First-principles data

PBEsol ΔSCF on r2SCAN+rVV10 geometries run on clean (001) face of HfO₂ in the monoclinic phase, B atom (bonded to 3 Cl, and to O of the surface) of intact adsorbed BCl3, adsorbed at an areal density of 0.95/nm² (remark: its lab check passed, but had no case like this; the surface is metastable, as it has a lower form; at best metastable, as a reacted form is lower; a bond of the surface opens) finished: BE(B 1s) relative to E_vac of the surface prior to adsorption (single-line experimental calibration) = 198.62 eV
HSE06 ΔSCF on r2SCAN+rVV10 geometries run on OH/H-terminated Si₀.₅Ge₀.₅(100) (OH on Si and H on Ge of each dimer, alternating sides along the row), B atom (bonded to 3 F, and to O of the surface) of intact adsorbed BF3, adsorbed at an areal density of 0.82/nm² (remark: its lab check passed, but had no case like this; one random arrangement of the alloy) finished: BE(B 1s) relative to E_vac of the surface prior to adsorption (single-line experimental calibration) = 199.07 eV